Calculated properties

* D022 TaPd$_3$, silicon atom occupying a palladium lattice site ($\mathrm{Si_{Pd}}$) (site 1 of 2), substitution level 1/27: DFT (PBEsol) substitutional energy 0.10 eV
* In$_3$Al$_2$N$_2$P$_3$ (space group Imm2), (010) slab, 7.7 Å thick: hybrid DFT (HSE06) conduction band minimum below the vacuum level 4.08 eV
* HfPdSb (space group Pnma), (010) surface, 4.4 Å film: PET-MAD-S 1.6 (machine-learned potential) E$_{surf}$ 1.02 J m-2
* Ba$_2$AgCu (space group P2$_1$/m), (010) slab, 9.3 Å thick: DFT (r2SCAN) DOS within ~0.2 eV of E$_F$ 0.778 states/eV per atom
* B$_2$PSb (space group R3m), neutral antimony monovacancy ($\mathrm{V_{Sb}}$) (site 1 of 2), 32 atoms per supercell: hybrid DFT (HSE06) calculated widest DOS gap near the Fermi level E$_F$ 0.531 eV, calculated E$_{LUMO}$ − E$_{HOMO}$ 0.531 eV, total magnetic moment per cell 1 μB, max. atomic spin moment m$_s$ 0.350 μB
* OsOF$_3$ (space group Cmcm), atomically thin sheet, thickness 1 layer: r²SCAN+D3(BJ) (remark: doubtful: the average over energy may be far from the value at the Fermi level itself, and can even change the other way) DOS within ~0.2 eV of E$_F$ 0.163 states/eV per atom
* MgHfIr2 (space group P4/mmm), Zn substituting for Mg, 1 in 8: DFT-LDA (remark: doubtful: it includes the strain energy of another functional's geometry) substitutional energy 0.37 eV
* MgY$_2$Te$_4$ (space group C2/m), (010) slab, 8.5 Å thick: hybrid DFT (HSE06) IP 6.12 eV
* Ba$_2$ZnNAs (space group P2$_1$/m), neutral native nitrogen interstitial ($\mathrm{N_{i}}$), 30-atom supercell, referenced to the pure elements: DFT (r2SCAN) E$_{form}$ 0.70 eV
* SrCa$_2$Ga$_2$ (space group P4/mbm): DFT (PBEsol) (remark: without LO-TO splitting) highest-frequency Γ mode without LO–TO splitting 170 1/cm
* RbCrSe$_2$ (space group R3m), (11$\bar{2}$0) slab, 3.8 Å thick: DFT (r2SCAN) work function φ 3.51 eV
* MgCd$_2$SSe$_2$ (space group Cmc2$_1$), bismuth atom occupying a selenium lattice site ($\mathrm{Bi_{Se}}$), substitution level 1/12: DFT (PBEsol) total magnetic moment per cell 1 μB, max. atomic spin moment m$_s$ 0.268 μB
* UMn4P2 (space group P42/mnm), (100) surface, 7.0 Å film: DFT (PBEsol) (remark: doubtful) DOS within ~0.2 eV of E$_F$ 1.107 states/eV per atom, spin polarization near the Fermi level 36.83 %, max. atomic spin moment m$_s$ 2.217 μB
* ZrPdAs (space group P31m), neutral native arsenic interstitial ($\mathrm{As_{i}}$), 27-atom supercell, referenced to the pure elements: r²SCAN+D3(BJ)-ATM E$_{form}$ 3.01 eV
* Ca$_3$InO (space group Pm$\bar{3}$m), cadmium atom occupying a calcium lattice site ($\mathrm{Cd_{Ca}}$), substitution level 1/21: SevenNet-0 (machine-learned potential) substitutional energy 1.16 eV
* PtNi$_2$Cu$_3$Al$_6$ (space group P4mm), neutral aluminum monovacancy ($\mathrm{V_{Al}}$) (site 1 of 6), 48 atoms per supercell: DFT (r2SCAN) mean outward relaxation of the nearest neighbours around the defect -0.064 angstrom, max. displacement of host atoms 0.220 angstrom
* CaV$_2$O$_5$ (space group Pmmn), iridium atom occupying a vanadium lattice site ($\mathrm{Ir_{V}}$), substitution level 1/8: hybrid DFT (HSE06) (remark: doubtful: it includes the strain energy of another functional's geometry) substitutional energy 8.61 eV
* Cs$_6$Na$_3$Ir$_3$O$_2$Cl$_{16}$ (space group P1), middle one of the dopant pairs: optPBE-vdW total magnetic moment per cell 2 μB, max. atomic spin moment m$_s$ 0.426 μB
* PdNiSb$_4$ (space group P2$_1$/c): MACE-MPA-0 (machine-learned potential) formation enthalpy -0.26 eV per atom
* Cs$_2$BaCd$_2$O$_4$ (space group C2/m), (010) slab, 7.9 Å thick: hybrid DFT (HSE06) avg. NN distance r$_{NN}$ 2.296 angstrom, film thickness (nucleus to nucleus) 6.389 angstrom, smallest interatomic separation 2.007 angstrom
* TaNbCrFe (space group P4mm): HISS DOS within ~0.2 eV of E$_F$ 0.452 states/eV per atom, spin polarization near the Fermi level -6.54 %, max. atomic spin moment m$_s$ 2.474 μB
* Y8SnSb3Te4 (space group R-3m), Lu substituting for Y (next to 2 Sb, 1 Sn and 3 Te), 6.25% Lu: DFT (r2SCAN) DOS within ~0.4 eV of E$_F$ 0.329 states/eV per atom
* CsVS2 (space group C2/c): DFT (PBEsol) V/N 28.9 Å^3/atom
* Mg2Cd2Te3Se (space group C2): DFT (r2SCAN) V/N 32.6 Å^3/atom